DFT results

- HfO2(-111) (monoclinic, hydroxylated, 2.3 terminal OH nm⁻² + 2.3 bridging OH nm⁻²), surface Hf atom (bonded to 6 O, and to N of the adsorbate; 1.5 Å below the adsorbate-free surface's top heavy atom; one of 2 alike) beside intact adsorbed SiH2(NHtBu)2, coverage 0.76 per nm²: HSE06 ΔSCF on r2SCAN+rVV10 geometries (remark: its lab check passed, but had no case like this; its calibration, in a metal, may not carry over; less sure for a transition metal in a compound) Hf 4f7/2 core ionization energy (relative to the vacuum level of the surface with no adsorbate, calibrated using one experimental peak) 21.26 eV